{"compound": "hydroxylated monoclinic HfO2(-111), with 2.3 terminal OH, 2.3 bridging OH and 2.3 H2O per nm²", "system": "Mg atom (in C5H5Mg; bonded to 5 C, and to 3 O of the surface) of the adsorbed product of the step O-H* + MgCp2 → O-Mg(C5H5)* + CpH, coverage 0.76 per nm²", "method": "PBEsol ΔSCF on r2SCAN+rVV10 geometries", "remark": "not checked against measurements; the product may have lower forms", "ΔEB(Mg 2p3/2) relative to Mg bonded to 10 C in gas-phase Cp2Mg [eV]": -1.74}
{"compound": "bare monoclinic ZrO2(-111)", "system": "Mg atom (bonded to 3 C, and to 3 O of the surface) of intact adsorbed MgCp2, coverage 0.75 per nm²", "method": "HSE06 ΔSCF on r2SCAN+rVV10 geometries", "remark": "not checked against measurements; partly dissociated, with a bond stretched by over 18%", "ΔEB(Mg 2p3/2) relative to Mg bonded to 10 C in gas-phase Cp2Mg [eV]": -1.35}